Calculations on Ti2FeIr2CuGa2 in P-4m2, tetragonal (biaxially strained by -0.5% in the (001) plane) with r2SCAN yield an electronic density of states near the Fermi level (within about 0.2 eV) of 0.383 states/eV per atom, a spin polarization around the Fermi energy of 15.84 %, a largest atomic spin magnetic moment of 1.989 μB, an E(ε) − E(0) of 0.611 meV/atom and a mean in-plane stress σ∥ (positive = tensile) of -1.437 GPa.